{"compound": "C", "space_group": "Fd-3m", "system": "Pd on C's site, net spin 0 μB at charge +2 and 1 μB at charge +1", "method": "r2SCAN meta-GGA", "ΔQ (+2/+1) [amu^½ Å]": 1.23, "maximum atomic displacement between charge states +2 and +1 [angstrom]": 0.11}
{"compound": "A-type La2O3", "system": "substitutional vanadium impurity at the La site, spin magnetic moments of 1 and 0 μB in charge states +3 and +2, respectively", "method": "HSE06 hybrid DFT", "ΔQ (+3/+2) [amu^½ Å]": 3.66, "maximum atomic displacement between charge states +3 and +2 [angstrom]": 0.25}
{"compound": "interstitial oxygen near the interface between amorphous La2O3 and the underlying amorphous SiO2", "system": "distance to interface 1 = 1.8 Å, in a-La2O3, CN(La) = 4 at q = +2, CN(La) = 4 at q = -2", "method": "HSE06 hybrid DFT", "remark": "one site in one model; a metastable level; includes a wider rearrangement of the stack; the defect moves or rebonds away from this site; not converged with the cell's size; this method missed its lab check; includes rebonding", "ΔQ (0/-1) [amu^½ Å]": 24.9}
{"compound": "monoclinic HfO2", "space_group": "P21/c", "system": "Sc on Hf's site next to a vacancy of O, on the O site with 3 Hf neighbours at a mean 2.08 Å, net spin 1 μB at charge 0 and 0 μB at charge -1, in a metastable form at charge -1", "method": "HSE06 hybrid DFT", "ΔQ (0/-1) [amu^½ Å]": 2.70, "maximum atomic displacement between charge states 0 and -1 [angstrom]": 0.16}
{"compound": "interstitial O near the interface of SiO2 on Si0.5Ge0.5(001) strained to Si", "system": "2.4 Å into the amorphous SiO2 from interface 1, bonded to 2 Si at charge 0, bonded to 2 Si at charge -2", "method": "HSE06 hybrid DFT", "remark": "one site in one model; one charge is only metastable; the defect moves or rebonds away from this site; its depth differs with its charge; this method missed its lab check; includes rebonding", "ΔQ (0/-1) [amu^½ Å]": 13.5}
{"compound": "4H-SiC", "system": "B_C-V_Si complex, on the hexagonal site of Si and the quasi-cubic site of C, magnetic moment 1 μB at charge +2 and 0 μB at charge +1, metastable configuration at charge +1", "method": "HISS", "remark": "it has rearranged away from the named sites; a lower state was found; one charge is never the lowest (negative U); the same atoms are lower as another defect", "ΔQ (+2/+1) [amu^½ Å]": 0.93, "maximum atomic displacement between charge states +2 and +1 [angstrom]": 0.10}
{"compound": "S at the O site near the interface of a-HfO2 on ML MoS2", "system": "layer: amorphous HfO2, distance from interface 2: 5.5 Å, bonded atoms: 3 Hf", "method": "HSE06+D3(BJ)", "remark": "one site in one model; not converged with the cell's size; its depth differs with its charge; this method missed its lab check; includes rebonding", "ΔQ (+4/+2) [amu^½ Å]": 18.2}
{"compound": "Si", "system": "Ge_Si-Zn_Si complex, spin magnetic moments of 1 and 0 μB in charge states -1 and -2, respectively", "method": "DD-r2SCAN", "ΔQ (-1/-2) [amu^½ Å]": 1.43, "maximum atomic displacement between charge states -1 and -2 [angstrom]": 0.09}
{"compound": "h-BN", "space_group": "P63/mmc", "system": "N on B's site, net spin 0 μB at charge 0 and 1 μB at charge -1", "method": "DD-r2SCAN", "remark": "the same atoms are lower as another defect", "ΔQ (0/-1) [amu^½ Å]": 3.36, "maximum atomic displacement between charge states 0 and -1 [angstrom]": 0.63}
{"compound": "interstitial H near the interface of SiO2 on Ge(001)", "system": "1.0 Å into the amorphous SiO2 from interface 2, bonded to 1 O at charge +1, bonded to 1 Ge at charge -1", "method": "HSE06 hybrid DFT", "remark": "one site in one model; its rebonding leaves an atom further out short of a bond; its depth differs with its charge; this method missed its lab check; includes rebonding", "ΔQ (+1/-1) [amu^½ Å]": 10.4}
{"compound": "an N vacancy near the interface of SiO2 on Si3N4 (model 2)", "system": "4.9 Å into the amorphous Si3N4 from interface 2, at a site bonded to 3 Si", "method": "HSE06 hybrid DFT", "remark": "one site in one model; a metastable level; the carrier is trapped on other atoms nearby; its rebonding leaves an atom further out short of a bond; this method missed its lab check", "ΔQ (+3/+2) [amu^½ Å]": 3.6}
{"compound": "β-Ga2O3", "space_group": "C2/m", "system": "N on O's site next to a vacancy of Ga, on the Ga site with 4 O neighbours at a mean 1.84 Å and the O site with 3 Ga neighbours at a mean 1.87 Å, net spin 0 μB at charge -2 and 1 μB at charge -3", "method": "HISS", "remark": "one charge is never the lowest (negative U); the pair isn't bound at some charges", "ΔQ (-2/-3) [amu^½ Å]": 5.35, "maximum atomic displacement between charge states -2 and -3 [angstrom]": 0.66}
{"compound": "α-Al2O3", "space_group": "No. 167", "system": "F_O-V_O complex, spin magnetic moments of 1 and 0 μB in charge states +2 and +1, respectively", "method": "r2SCAN meta-GGA", "remark": "the pair isn't bound at some charges", "ΔQ (+2/+1) [amu^½ Å]": 1.92, "maximum atomic displacement between charge states +2 and +1 [angstrom]": 0.22}
{"compound": "O1 Zn1", "system": "point defect Te_O, spin magnetic moments of 0 and 1 μB in charge states +6 and +5, respectively", "method": "DD-r2SCAN", "remark": "the same atoms are lower as another defect; it has rearranged away from the named sites; one charge is never the lowest (negative U); an unsure charge correction", "ΔQ (+6/+5) [amu^½ Å]": 14.60, "maximum atomic displacement between charge states +6 and +5 [angstrom]": 1.00}
{"compound": "zinc-blende GaAs", "space_group": "F-43m", "system": "Si on As's site next to a vacancy of As, net spin 0 μB at charge 0 and 1 μB at charge -1", "method": "HISS", "remark": "one charge is never the lowest (negative U)", "ΔQ (0/-1) [amu^½ Å]": 4.97, "maximum atomic displacement between charge states 0 and -1 [angstrom]": 0.54}
{"compound": "Al1 N1", "system": "Mg_Al-H_i complex, spin magnetic moments of 1 and 0 μB in charge states -1 and -2, respectively", "method": "HISS", "remark": "one charge is never the lowest (negative U); the pair isn't bound at some charges", "ΔQ (-1/-2) [amu^½ Å]": 1.54, "maximum atomic displacement between charge states -1 and -2 [angstrom]": 0.32}
{"compound": "zinc-blende SiGe", "space_group": "F-43m", "system": "vacancy of Ge next to a vacancy of Ge, an ordered alloy, net spin 1 μB at charge -1 and 0 μB at charge -2", "method": "DD-r2SCAN", "remark": "the same atoms are lower as another defect", "ΔQ (-1/-2) [amu^½ Å]": 2.98, "maximum atomic displacement between charge states -1 and -2 [angstrom]": 0.30}
{"compound": "ordered Hf0.5Zr0.5O2", "space_group": "No. 7", "system": "V_O-V_O complex, O sites coordinated by 2 Hf + 1 Zr (mean bond 2.11 Å) and by 2 Hf + 2 Zr (mean bond 2.19 Å), magnetic moment 1 μB for q = +3 and 0 μB for q = +2, q = +3 in its metastable geometry", "method": "HSE06 hybrid DFT", "remark": "one charge is never the lowest (negative U); the pair isn't bound at some charges", "ΔQ (+3/+2) [amu^½ Å]": 2.71, "maximum atomic displacement between charge states +3 and +2 [angstrom]": 0.11}
{"compound": "α-quartz SiO2", "space_group": "P3221", "system": "S on O's site next to Zr on Si's site, net spin 1 μB at charge -1 and 0 μB at charge -2", "method": "HSE06 hybrid DFT", "remark": "it has rearranged away from the named sites", "ΔQ (-1/-2) [amu^½ Å]": 9.78, "maximum atomic displacement between charge states -1 and -2 [angstrom]": 0.87}
{"compound": "zinc-blende ZnSe", "space_group": "F-43m", "system": "interstitial H, net spin 0 μB at charge +1 and 1 μB at charge 0", "method": "HISS", "remark": "one charge is never the lowest (negative U)", "ΔQ (+1/0) [amu^½ Å]": 8.19, "maximum atomic displacement between charge states +1 and 0 [angstrom]": 2.38}
{"compound": "Ga1 In1 O4 Zn1", "space_group": "No. 10", "system": "W_In-O_i complex, cation-ordered model, 6-fold O-coordinated In site, mean neighbour distance 2.19 Å, spin moment 0 μB at charge +3 and 1 μB at charge +2, higher-energy local minimum at charge +2", "method": "HSE06 hybrid DFT", "remark": "one charge is never the lowest (negative U)", "ΔQ (+3/+2) [amu^½ Å]": 4.05, "maximum atomic displacement between charge states +3 and +2 [angstrom]": 0.34}
{"compound": "HfSiO4", "space_group": "I41/amd", "system": "Ti on Hf's site, net spin 0 μB at charge 0 and 1 μB at charge -1", "method": "HISS", "ΔQ (0/-1) [amu^½ Å]": 1.58, "maximum atomic displacement between charge states 0 and -1 [angstrom]": 0.10}
{"compound": "Al1 As1", "system": "point defect V_As, spin magnetic moments of 1 and 0 μB in charge states 0 and -1, respectively", "method": "HSE06 hybrid DFT", "remark": "one charge is never the lowest (negative U)", "ΔQ (0/-1) [amu^½ Å]": 3.68, "maximum atomic displacement between charge states 0 and -1 [angstrom]": 0.24}
{"compound": "β-Si3N4", "system": "C_Si-C_Si complex, net magnetization 0 μB (q = 0), 1 μB (q = -1), metastable geometry for q = 0", "method": "HSE06 hybrid DFT", "remark": "one charge is never the lowest (negative U); the pair isn't bound at some charges", "ΔQ (0/-1) [amu^½ Å]": 0.93, "maximum atomic displacement between charge states 0 and -1 [angstrom]": 0.12}
{"compound": "O vacancy near the interface of a-Al2O3 on In2O3(001) in the bixbyite (Ia-3) structure", "system": "layer: amorphous Al2O3, distance from interface 1: 3.0 Å, bonded atoms: 3 Al", "method": "HSE06 hybrid DFT", "remark": "one site in one model; one charge is only metastable; not converged with the cell's size; a lower structure may be missing; this method missed its lab check; includes rebonding", "ΔQ (+2/0) [amu^½ Å]": 19.2}
{"compound": "O vacancy near the interface of HfO2/SiO2 on Si(001) (model 2)", "system": "2.4 Å into the a-SiO2 layer from interface 3, its second interface with HfO2, bonded to 2 Si", "method": "HSE06 hybrid DFT", "remark": "one site in one model; one charge is only metastable; this method missed its lab check; includes rebonding", "ΔQ (+2/0) [amu^½ Å]": 19.0}
{"compound": "cubic BAs", "space_group": "F-43m", "system": "Ti on B's site, net spin 1 μB at charge 0 and 2 μB at charge -1", "method": "DD-r2SCAN", "ΔQ (0/-1) [amu^½ Å]": 0.57, "maximum atomic displacement between charge states 0 and -1 [angstrom]": 0.02}
{"compound": "Ga1 N1", "system": "Cd_Ga-V_Ga complex, spin magnetic moments of 2 and 1 μB in charge states -2 and -3, respectively", "method": "HISS", "remark": "the pair isn't bound at some charges", "ΔQ (-2/-3) [amu^½ Å]": 1.75, "maximum atomic displacement between charge states -2 and -3 [angstrom]": 0.11}
{"compound": "Ga1 P1", "system": "point defect Pt_Ga, spin magnetic moments of 2 and 3 μB in charge states +1 and 0, respectively", "method": "HISS", "remark": "the spin is unsure", "ΔQ (+1/0) [amu^½ Å]": 1.68, "maximum atomic displacement between charge states +1 and 0 [angstrom]": 0.09}
{"compound": "tetragonal SrTiO3", "space_group": "I4/mcm", "system": "Co on Ti's site, net spin 1 μB at charge 0 and 2 μB at charge -1, in a metastable form at charge -1", "method": "HSE06 hybrid DFT", "remark": "the spin is unsure; a lower electronic state was found; depends on the cell's size; may include a distortion of the host itself", "ΔQ (0/-1) [amu^½ Å]": 2.24, "maximum atomic displacement between charge states 0 and -1 [angstrom]": 0.22}
{"compound": "monoclinic ZrO2", "system": "point defect Zr_i, spin magnetic moments of 0 and 1 μB in charge states +2 and +1, respectively", "method": "DD-r2SCAN", "ΔQ (+2/+1) [amu^½ Å]": 1.90, "maximum atomic displacement between charge states +2 and +1 [angstrom]": 0.12}
{"compound": "cubic Y2O3", "system": "point defect N_O, spin magnetic moments of 1 and 0 μB in charge states +2 and +1, respectively", "method": "HISS", "remark": "one charge is never the lowest (negative U); the spin is unsure", "ΔQ (+2/+1) [amu^½ Å]": 2.24, "maximum atomic displacement between charge states +2 and +1 [angstrom]": 0.11}